DFT results

monoclinic MoWS₂Se₂ (space group Pm)
functional: rev-vdW-DF2
G_VRH: 38.42 GPa
VRH Young's modulus: 92.95 GPa
Poisson's ratio from the Hill-averaged bulk and shear moduli: 0.210

monoclinic SnHfS₂Se₂ (space group P2/m)
functional: PBE+D3(BJ)
remark: doubtful
G_VRH: 20.94 GPa
VRH Young's modulus: 52.74 GPa
Poisson's ratio from the Hill-averaged bulk and shear moduli: 0.259